Computed values

compound & symmetry & system & functional & remark & result \\
\hline
Bi$_{3}$GaS$_{6}$ & No. 36 & antisite S on the Ga sublattice & r²SCAN+rVV10 with HSE06 band edges & - & (+1/+3) defect level above the top of the valence band 0.97 eV; (+1/+3) defect level below the bottom of the conduction band 1.17 eV; (-1/+1) defect level above the top of the valence band 1.09 eV; (-1/+1) defect level below the bottom of the conduction band 1.05 eV \\
Ba3Sr4O7 & Immm & Sr vacancy, site 4i at 0 0 0.43 & r²SCAN with HSE06 band edges & further charges may be stable & luminescence band width at 300 K for capture of an electron by the defect with charge -1 0.51 eV \\
layered perovskite NaYTiO$_{4}$ (211) surface & No. 57 & terminated by O (out of Na$_{2}$O) over 2 Na (out of Na$_{2}$O) and 2 O, from the bulk band edges & DFT (r2SCAN) & - & ionization potential 6.07 eV \\
LaZnSbS (10$\bar{1}$4) surface & No. 166 & terminated by ZnS over LaSb & r²SCAN+rVV10 & - & half the trace of the surface stress tensor (tensile positive) 1.0 N/m \\
Cs$_{2}$Te$_{3}$ & No. 36 & I-for-Te substitution, site 8b at 0.25 0.33 0.85, in the growth that favours it most & r²SCAN+rVV10 with HSE06 band edges & further charges may be stable & formation energy (E$_{F}$ = E$_{g}$/2) 0.47 eV \\
MgZn2S3 & Imm2 & interstitial H & hybrid DFT (HSE06) & - & (-1/+1) defect level above the top of the valence band 2.18 eV; (-1/+1) defect level below the bottom of the conduction band 1.51 eV \\
Li$_{3}$Sr$_{3}$Ni$_{4}$N$_{4}$ & No. 71 & - & DFT (r2SCAN) & - & atomic volume 16.7 Å^3/atom \\
hexagonal La2O3 & P-3m1 & N on O's site next to a vacancy of La & hybrid DFT (HSE06) & the host may rearrange around N_O(+3); N_O(+3) may not be converged; the host may rearrange around v_La(-1) & pairing energy (positive if bound) for (N$_{O}$–Va$_{La}$)$^{+2}$ formed from N$_{O}^{+3}$ + Va$_{La}^{-1}$ 4.56 eV \\
BaAg$_{2}$SnSe$_{2}$S$_{2}$ (100) surface & No. 5 & terminated by Ag over SeS & r²SCAN+rVV10 & - & surface energy γ 0.43 J/m2 \\
Y2RuZn & P4/mmm & (100) surface, ending in half a plane of Y over RuZn & DFT (r2SCAN) & - & surface energy γ 1.66 J/m2 \\
zinc-blende SiGe & F-43m & Sb on Si's site next to a vacancy of Si, an ordered alloy & hybrid DFT (HSE06) & Sb_Si–v_Si(-2) can rearrange into a lower defect; Sb_Si–v_Si can rearrange into a lower defect & pairing energy (positive if bound) for (Sb$_{Si}$–Va$_{Si}$)$^{-2}$ formed from Sb$_{Si}^{+1}$ + Va$_{Si}^{-3}$ 1.10 eV \\
YSc$_{3}$(BO$_{3}$)$_{4}$ (1$\bar{1}$2) surface & No. 2 & terminated by 3 O over O, from the bulk band edges & hybrid DFT (HSE06) & - & electron affinity χ 1.86 eV \\